Computed values

hybrid DFT (HSE06) predicts that an O vacancy near the interface of SiO₂ on a Si₀.₅Ge₀.₅(001) layer strained to the Si lattice (interface 1, depth 1.8 Å into a-SiO₂, 2 silicon neighbors) (remark: one site in one model) has a net magnetic moment (spin only) in charge state 0 of 0.00 μ_B and a nearest Si–Si spacing across the vacancy for q = 0 of 2.46 Å.
hybrid DFT (HSE06) gives interstitial H in the near-interface region of the HfO₂/Ga-terminated GaAs(001) system (0.1 Å into the amorphous HfO2 from interface 2, the lower cation-terminated (001) face of GaAs against HfO2, bonded to 1 O at charge +1, bonded to 1 Ga + 1 Hf at charge -1) (remark: one site in one model) a net magnetic moment (spin only) in charge state -1 of 0.00 μ_B, a shortest bond length of the H atom, to Ga, charge state -1 of 1.618 Å and an IAO charge of the H atom, charge state -1 of -0.17 e.
hybrid DFT (HSE06) predicts that an O vacancy with 2 N in place of 2 O beside it near the interface of orthorhombic HfO2(100) on amorphous SiO2 (at a depth of 0.3 Å in orthorhombic HfO₂, measured from interface 1) (remark: one site in one model) has a net magnetic moment (spin only) in charge state -2 of 0.00 μ_B.
hybrid DFT (HSE06) gives a C vacancy near the interface of nitrided SiO2 on the polar faces of 4H-SiC (3.2 Å into the 4H-SiC from interface 2, the C face, (000-1), of 4H-SiC against nitrided SiO2, at a site bonded to 4 Si) (remark: one site in one model; the carrier is trapped on other atoms nearby; involves a charge that breaks a bond of the interface's own) a net magnetic moment (spin only) in charge state 0 of 0.00 μ_B and a nearest Si–Si spacing across the vacancy for q = 0 of 3.08 Å.
hybrid DFT (HSE06) predicts that S on Si's site with added H near the interface of SiO2 on Si0.75Ge0.25(001) strained to Si (3.9 Å from interface 1 on the Si₀.₇₅Ge₀.₂₅ side) (remark: one site in one model) has a net magnetic moment (spin only) in charge state -1 of 0.00 μ_B.
hybrid DFT (HSE06) gives an In vacancy in the interfacial region of pseudomorphic In₀.₅Ga₀.₅As on InP(001) (6.7 Å deep in InP, measured from interface 1, 4-fold coordinated by P) (remark: one site in one model; the defect moves or rebonds away from this site) a net magnetic moment (spin only) in charge state -1 of 0.00 μ_B and a nearest P–P spacing across the vacancy for q = -1 of 2.26 Å.